Simulation summary

With DFT (r2SCAN), we obtain for a neutral O vacancy in Zr2ON2 in P1 (site 1a at 0.99 0.55 0.75, O-rich) a ΔE<sub>f</sub> of 6.29 eV.
With DFT (r2SCAN), we obtain for a neutral Sc vacancy in Ba2ScO4 in I4/mmm (Sc-rich) a ΔE<sub>f</sub> of 11.84 eV.
With DFT (r2SCAN), we obtain for a neutral Hf vacancy in Lu4Hf3O12 in P-1 (site 2i at 0.15 0.6 0.33, Hf-rich) a ΔE<sub>f</sub> of 16.14 eV.
With DFT (r2SCAN), we obtain for a neutral vacant cesium site in tetragonal CsRb<sub>2</sub>SiF<sub>7</sub> in P4/mbm (in the cesium-rich limit) a ΔE<sub>f</sub> of 5.76 eV.
With r²SCAN+U, we obtain for a neutral vacant barium site in triclinic Ba<sub>2</sub>Ni<sub>7</sub>F<sub>18</sub> in P-1 (in the barium-rich limit) a ΔE<sub>f</sub> of 12.93 eV.
With DFT (r2SCAN), we obtain for a neutral vacant zirconium site in orthorhombic calcium zirconate (in the zirconium-rich limit) a ΔE<sub>f</sub> of 15.97 eV.
With DFT (r2SCAN), we obtain for a neutral vacant phosphorus site in monoclinic copper metaphosphate (CuP<sub>2</sub>O<sub>6</sub>) in C2/c (at (0.19, 0.01, 0.2), Wyckoff 8f, μ_P at the P-rich limit) a ΔE<sub>f</sub> of 10.64 eV.
Calculations on a neutral vacant nitrogen site in orthorhombic dimolybdenum nitride (Mo<sub>2</sub>N) in Pmmn (in the nitrogen-rich limit) with DFT (r2SCAN) yield a ΔE<sub>f</sub> of 1.69 eV.
Calculations on a neutral Mo vacancy in scheelite-type CaMoO4 in I41/a (Mo-rich) with DFT (r2SCAN) yield a ΔE<sub>f</sub> of 12.33 eV.
Calculations on a neutral vacant silicon site in monoclinic Ni<sub>4</sub>GeSi<sub>3</sub> in P2<sub>1</sub>/m (Wyckoff 2e, x = 0.18, y = 0.25, z = 0.79, silicon-rich growth conditions) with DFT (r2SCAN) yield a ΔE<sub>f</sub> of 1.57 eV.
With DFT (r2SCAN), we obtain for a neutral vacant sulfur site in monoclinic LaHo<sub>3</sub>S<sub>6</sub> in P2<sub>1</sub>/m (Wyckoff 2e, x = 0.48, y = 0.25, z = 0.11, sulfur-rich growth conditions) a ΔE<sub>f</sub> of 3.25 eV.
Calculations on a neutral vacant lanthanum site in monoclinic La<sub>6</sub>Cu<sub>2</sub>C in P2<sub>1</sub>/c (Wyckoff 4e, x = 0.12, y = 0.2, z = 0.44, lanthanum-rich growth conditions) with DFT (r2SCAN) yield a ΔE<sub>f</sub> of 1.88 eV.
With r²SCAN+rVV10, we obtain for a neutral Te vacancy in Zn2TeSe in P3m1 (Te-rich) a ΔE<sub>f</sub> of 2.99 eV.
With DFT (r2SCAN), we obtain for a neutral C vacancy in Zr5C4 in R-3m (site 6c at 0 0 0.3, C-rich) a ΔE<sub>f</sub> of 1.58 eV.
With r²SCAN+U, we obtain for a neutral vacant oxygen site in tetragonal K<sub>2</sub>FeP<sub>2</sub>O<sub>7</sub> in P-42<sub>1</sub>m (Wyckoff 4e, x = 0.36, y = 0.86, z = 0.77, oxygen-rich growth conditions) a ΔE<sub>f</sub> of 4.61 eV.
Calculations on a neutral vacant indium site in monoclinic silver indium tungstate (AgInW<sub>2</sub>O<sub>8</sub>) in P2/c (in the indium-rich limit) with DFT (r2SCAN) yield a ΔE<sub>f</sub> of 6.23 eV.
With DFT (r2SCAN), we obtain for a neutral vacant yttrium site in hexagonal Y<sub>5</sub>Sn<sub>3</sub> in P6<sub>3</sub>/mcm (4d position, fractional coordinates 1/3, 2/3, 0, yttrium-rich environment) a ΔE<sub>f</sub> of 2.11 eV.
With DFT (r2SCAN), we obtain for a neutral vacant uranium site in hexagonal Pr<sub>3</sub>UO<sub>6</sub>Cl<sub>3</sub> in P6<sub>3</sub>/m (in the uranium-rich limit) a ΔE<sub>f</sub> of 17.31 eV.
Calculations on a neutral vacant palladium site in pyrite-type palladium diarsenide (in the palladium-rich limit) with DFT (r2SCAN) (remark: ends as As on Pd's site beside a vacancy of As) yield a ΔE<sub>f</sub> of 3.10 eV.
Calculations on a neutral vacant titanium site in rock salt titanium nitride in Fm-3m (in the titanium-rich limit) with DFT (r2SCAN) yield a ΔE<sub>f</sub> of 3.04 eV.
Calculations on a neutral vacant indium site in defect chalcopyrite zinc indium selenide (Wyckoff position 2c at (0, 0.5, 0.25), In-rich limit) with r²SCAN+rVV10 yield a ΔE<sub>f</sub> of 3.65 eV.
Calculations on a neutral vacant silicon site in tetragonal Sc<sub>2</sub>Ti<sub>2</sub>GeSi in P4mm (in the silicon-rich limit) with DFT (r2SCAN) yield a ΔE<sub>f</sub> of 3.47 eV.
Calculations on a neutral vacant tellurium site in tetragonal AgMn<sub>2</sub>InTe<sub>4</sub> in I-42m (in the tellurium-rich limit) with r²SCAN+rVV10 yield a ΔE<sub>f</sub> of 2.73 eV.
Calculations on a neutral Sn vacancy in normal spinel Mg2SnO4 in Fd-3m (Sn-rich) with DFT (r2SCAN) yield a ΔE<sub>f</sub> of 10.54 eV.
With DFT (r2SCAN), we obtain for a neutral Ga vacancy in Ir2MnGa in Fm-3m (Ga-rich) a ΔE<sub>f</sub> of 2.80 eV.
With DFT (r2SCAN), we obtain for a neutral vacant palladium site in MoSi2-type Ti<sub>2</sub>Pd (in the palladium-rich limit) a ΔE<sub>f</sub> of 2.24 eV.
Calculations on a neutral vacant cobalt site in monoclinic Sr<sub>3</sub>CoPtO<sub>6</sub> in C2/c (in the cobalt-rich limit) with r²SCAN+U yield a ΔE<sub>f</sub> of 3.14 eV.
Calculations on a neutral vacant sulfur site in NiAs-type cobalt(II) sulfide (in the sulfur-rich limit) with DFT (r2SCAN) yield a ΔE<sub>f</sub> of 1.73 eV.
Calculations on a neutral vacant barium site in rhombohedral Ba<sub>2</sub>Ta<sub>15</sub>O<sub>32</sub> in R-3 (in the barium-rich limit) with DFT (r2SCAN) yield a ΔE<sub>f</sub> of 3.56 eV.
Calculations on a neutral vacant nickel site in hexagonal LaNiIn in P-62m (2d position, fractional coordinates 1/3, 2/3, 0.5, nickel-rich environment) with DFT (r2SCAN) yield a ΔE<sub>f</sub> of 0.48 eV.
With r²SCAN+rVV10, we obtain for a neutral vacant tin site in chalcopyrite zinc tin arsenide in I-42d (in the tin-rich limit) (remark: ends as As on Sn's site beside a vacancy of As) a ΔE<sub>f</sub> of 2.16 eV.
Calculations on a neutral vacant zirconium site in tetragonal ZrTiN<sub>2</sub> in P4/mmm (in the zirconium-rich limit) with DFT (r2SCAN) yield a ΔE<sub>f</sub> of 3.17 eV.